Computed values

- At₆NaRb₂Sc in Fm3̄m: r²SCAN+rVV10 distance to the next valence band 0.00 eV
- BiInPd₂Zr₂ in I4̄2d: r2SCAN distance to the next valence band 0.00 eV
- B₆KO₁₂RaY in R3: r2SCAN distance to the next valence band 0.12 eV
- Na₂SbTl in Fm3̄m: r²SCAN+rVV10 distance to the next valence band 0.21 eV
- P₂PtSr₃ in Pnma: r²SCAN+rVV10 distance to the next valence band 0.00 eV
- K3VO(CO3)(O2)2 in Cm: r2SCAN distance to the next valence band 0.20 eV
- Br₂KRb in P4/mmm: r²SCAN+rVV10 distance to the next valence band 0.00 eV
- AsO₅ScSr in C2/c: r2SCAN distance to the next valence band 0.14 eV
- CrCu₂S₄ in P4̄2m: r²SCAN+rVV10 distance to the next valence band 0.04 eV
- Cl₂H₆N₂ in Pa3̄: r²SCAN+rVV10 distance to the next valence band 0.00 eV
- ClO₂ in Pbca: r²SCAN+rVV10 distance to the next valence band 0.12 eV
- Ca₂Na₃Se₆Ta in C2/m: r²SCAN+rVV10 distance to the next valence band 0.00 eV